Simulation summary

- TS2 for aqueous In–P hydrolysis of In(OH)₂(H₂O)-PH₂ (InP cluster model) by H2O, 4 further explicit waters, in pure water, hydrolysis; at this point: In-P breaks: B3LYP-D4/C-PCM indium–phosphorus separation along the bond to the leaving group 3.519 angstrom, imaginary frequency (absolute value) 37 1/cm
- aqueous In–P cleavage intermediate of In(OH)₂(H₂O)-PH₂ (cluster model for InP) with OH⁻ as the attacking species, 2 further explicit waters, etchant at 1 mol/L, hydrolysis; at this point: with the bond broken and no new group other than water on the metal: B3LYP-D4/C-PCM indium–phosphorus separation along the bond to the leaving group 4.331 angstrom